Calculated properties

crystal & space group & system & functional & remark & result \\
\hline
orthorhombic HgMg₂Te₃ & Imm2 & - & AM05 & - & softest optical mode frequency at q = 0 (negative if unstable) 32.52 cm⁻¹ \\
tetragonal Mn₂Fe₅Zn & I4/mmm & - & PBEsol & doubtful & softest optical mode frequency at q = 0 (negative if unstable) 161.5 cm⁻¹ \\
tetragonal Lu₄CGa₂ & I4/mmm & - & HSE06 & - & softest optical mode frequency at q = 0 (negative if unstable) 73.99 cm⁻¹ \\
monoclinic SnCu₂SeS₂ & C2/m & - & PBEsol & - & softest optical mode frequency at q = 0 (negative if unstable) 57.06 cm⁻¹ \\
tetragonal Hf₅Sb₄ & I4/m & - & PET-OMAD-S (machine-learned potential) & - & softest optical mode frequency at q = 0 (negative if unstable) 57.29 cm⁻¹ \\
trigonal Ta₃Co₂Mo₄ & P3̄m1 & - & EAM (force field) & - & softest optical mode frequency at q = 0 (negative if unstable) 76.35 cm⁻¹ \\
tetragonal Hf₂CrRh & P4/mmm & - & PET-OMat-S (machine-learned potential) & - & softest optical mode frequency at q = 0 (negative if unstable) 86.42 cm⁻¹ \\
Mg3WN4 & I-42m & - & PBEsol & - & softest optical mode frequency at q = 0 (negative if unstable) 235.4 cm⁻¹ \\
orthorhombic ZrTaMo₄ & Cmmm & - & PET-OMat-S (machine-learned potential) & - & softest optical mode frequency at q = 0 (negative if unstable) 139.6 cm⁻¹ \\
monoclinic C₁₈H₈N₄O₂ & C2/m & P = 1 GPa & MACE-MPA-0+D3(BJ) (machine-learned potential) & doubtful: it relaxed to a cell whose proportions differ from the given one's by over 8% & softest optical mode frequency at q = 0 (negative if unstable) 47.95 cm⁻¹ \\
Cs2SnO2 & P-1 & - & MACE-MPA-0 (machine-learned potential) & - & softest optical mode frequency at q = 0 (negative if unstable) 26.47 cm⁻¹ \\
rhombohedral Ga₂Al₅P₇ & R3m & - & SevenNet-l3i5+D3(BJ) (machine-learned potential) & - & softest optical mode frequency at q = 0 (negative if unstable) 47.91 cm⁻¹ \\
trigonal RbGeBiI₆ & P312 & - & PBEsol & - & softest optical mode frequency at q = 0 (negative if unstable) 12.43 cm⁻¹; mean electronic dielectric constant ε∞ 4.962; n_avg (long-wavelength limit, mean over directions) 2.228 \\
PtCo3 & Pm-3m & on the lattice of PtCu3 & PET-OMat-S (machine-learned potential) & - & softest optical mode frequency at q = 0 (negative if unstable) 80.05 cm⁻¹ \\
tetragonal Rb₂InH₅ & P4/mmm & - & PET-OMAD-S (machine-learned potential) & - & softest optical mode frequency at q = 0 (negative if unstable) 53.64 cm⁻¹ \\
tetragonal Pr₂ZrO₂ & I4/mmm & - & MACE-MPA-0 (machine-learned potential) & - & softest optical mode frequency at q = 0 (negative if unstable) 56.46 cm⁻¹ \\
rock-salt yttrium nitride & Fm3̄m & under biaxial strain of -1.6% in the (110) plane & LDA & - & softest optical mode frequency at q = 0 (negative if unstable) 171.5 cm⁻¹ \\
hexagonal LuIrAl & P6̄2m & - & PET-OMAD-S (machine-learned potential) & - & softest optical mode frequency at q = 0 (negative if unstable) 75.05 cm⁻¹ \\
rhombohedral C₄F₆ & R3̄m & (0001) plane strained biaxially by +3%, remaining dimensions unchanged & rVV10 & - & softest optical mode frequency at q = 0 (negative if unstable) -39.03 cm⁻¹ \\
orthorhombic PtAgCuAl & Pmmm & - & PET-OMat-S (machine-learned potential) & - & softest optical mode frequency at q = 0 (negative if unstable) 80.05 cm⁻¹ \\
Sr2PtAl & R3m & - & MACE-MPA-0 (machine-learned potential) & - & softest optical mode frequency at q = 0 (negative if unstable) 74.23 cm⁻¹ \\
hexagonal ZnAl₂B₆ & P6/mmm & - & HSE06 & - & softest optical mode frequency at q = 0 (negative if unstable) 169.2 cm⁻¹ \\
V5CrMn6 & Immm & - & MACE-MPA-0 (machine-learned potential) & - & softest optical mode frequency at q = 0 (negative if unstable) 153.4 cm⁻¹ \\
KAuTeSe2 & C2/c & - & PBEsol & - & softest optical mode frequency at q = 0 (negative if unstable) 28.78 cm⁻¹ \\
tetragonal Ir₃Ni & P4/mmm & - & PET-OMat-S (machine-learned potential) & - & softest optical mode frequency at q = 0 (negative if unstable) 99.68 cm⁻¹ \\
trigonal Cd₂Hg₂SeTe₃ & P3m1 & - & MACE-MPA-0 (machine-learned potential) & - & softest optical mode frequency at q = 0 (negative if unstable) 20.28 cm⁻¹ \\
monoclinic CuSnBiSb & Pm & - & MACE-MPA-0 (machine-learned potential) & - & softest optical mode frequency at q = 0 (negative if unstable) 27.71 cm⁻¹ \\
trigonal Pb₅HgSeTe₅ & P3m1 & - & GFN1-xTB (tight binding) & - & softest optical mode frequency at q = 0 (negative if unstable) 38.32 cm⁻¹ \\
trigonal Sc₂MnRu₃ & P3̄m1 & - & PET-OMat-S (machine-learned potential) & - & softest optical mode frequency at q = 0 (negative if unstable) 139.6 cm⁻¹ \\
orthorhombic HfZrV₆N₈ & Fmmm & - & GFN1-xTB (tight binding) & - & softest optical mode frequency at q = 0 (negative if unstable) -130.8 cm⁻¹ \\
TiGe & Cmmm & - & r²SCAN & - & softest optical mode frequency at q = 0 (negative if unstable) 92.12 cm⁻¹ \\
monoclinic Ga₅P₂As₂Sb & C2 & - & GFN1-xTB (tight binding) & - & softest optical mode frequency at q = 0 (negative if unstable) 66.16 cm⁻¹ \\